DFT results

Crystal	Space group	Functional	Bulk modulus [GPa]
Zr2Pt2In	P4/mbm, #127	DFT-r2SCAN	160